Simulation summary

| Compound | Space group | System | Theory | Remark | Vacuum work function [eV] | measured |
|---|---|---|---|---|---|---|
| Ni$_2$InSn$_2$ | - | (100)-oriented slab, t$_{film}$ ≈ 9 Å, surface ∥ parent {100}_tet | HISS+SOC | - | 4.55 | - |
| rhombohedral Pd$_3$AuSn$_2$Sb$_6$ | R$\bar{3}$, #148 | (0001)-oriented surface, 11.3 Å thick film | PBEsol | - | 4.37 | - |
| tetragonal YRh$_2$B$_2$C | I4/mmm, #139 | (100)-oriented surface, 5.6 Å thick film | rev-vdW-DF2 | - | 4.47 | - |
| trigonal Sn$_2$Se$_3$ (tin sesquiselenide) | P$\bar{3}$m1, #164 | 2D sheet, N = 2 layers | r2SCAN+D3(BJ) | - | 5.01 | - |
| Mg$_2$ZnO$_3$ | - | (001)-oriented slab, around 13 Å thick, {100} surface in the parent cubic setting, substitutional Hg on the outermost Zn sites | r2SCAN | - | 3.32 | - |
| Hf3Ti3Ge2Si | P-62m | (10-10) surface, 12.1 Å film | vdW-DF3-opt2 | - | 4.04 | - |
| hexagonal Ni$_2$Si (dinickel silicide) | P$\bar{6}$2m, #189 | (10$\bar{1}$0)-oriented surface, 16.6 Å thick film | r2SCAN+rVV10 | - | 5.06 | Ni2Si (Pnma): work function = 4.94 eV |
| BaPd$_2$Sb$_2$ | - | (100)-oriented slab, approximately 7 Å thick, with Cu on the outermost Pd sites | PBEsol | - | 3.81 | - |
| hexagonal YbHg$_3$ | P6$_3$/mmc, #194 | (0001)-oriented surface, 9.9 Å thick film | r2SCAN | - | 3.89 | - |
| BeSe (beryllium selenide) | - | $\mathrm{As_{Se}}$ defect in a sheet, 5.56% As-doped | PBEsol | doubtful | 5.38 | - |
| Zr4GeC2As | - | (11-20) film, about 8 Å thick, with Ti for the outermost Zr | PBEsol | - | 3.94 | - |
| orthorhombic Y$_2$Rh$_2$In | Immm, #71 | (010)-oriented surface, 5.8 Å thick film | r2SCAN+D3(BJ) | - | 3.78 | - |
| Ti5Ru4Pd | P4/mmm | (101) surface, 9.0 Å film | r2SCAN | - | 3.81 | - |
| LaYGeSe | R3m | (11-20) surface, 6.3 Å film | HSE12s | - | 3.39 | - |
| monoclinic NbW$_2$S$_3$Te$_3$ | Cm, #8 | 2D sheet, 1-layer-thick film | rev-vdW-DF2 | doubtful | 4.98 | - |
| hexagonal ScNbC$_2$ | P6$_3$/mmc, #194 | (11$\bar{2}$0)-oriented surface, 4.8 Å thick film | HSE03 | - | 3.46 | - |
| orthorhombic NbRuAu | Cmcm, #63 | (100)-oriented surface, 7.6 Å thick film | HSE06 | - | 4.06 | - |
| monoclinic MgHf$_5$N$_6$ | C2/m, #12 | (010)-oriented surface, 9.5 Å thick film | r2SCAN | - | 3.35 | - |
| tetragonal Sr$_3$YZn$_4$ | P4/mmm, #123 | (110)-oriented surface, 10.6 Å thick film | PBEsol | - | 2.94 | - |
| Y3PdIn2Al3 | P-62m | (10-10) surface, 12.3 Å film | PBEsol | - | 3.52 | - |
| Mn4CoAl5 | P4/mmm | (110) surface, 7.8 Å film | r2SCAN+rVV10 | - | 4.69 | - |
| La2Zn2In | P4/mbm | (100) surface, 14.4 Å film | r2SCAN+SOC | - | 2.74 | - |
| tetragonal SrFeCoSi$_2$ | I$\bar{4}$m2, #119 | (100)-oriented surface, 9.9 Å thick film | PBEsol | - | 3.80 | - |
| TiSTe | P2/m | sheet, 4 layers | LDA | - | 5.36 | - |